Calculated properties

r2SCAN predicts that the neutral O_i defect in rhombohedral La6SnO12 (space group #148) (38-atom cell) has a D(E) averaged from about 0.4 eV below to about 0.4 eV above E_F of 0.815 states/eV per atom.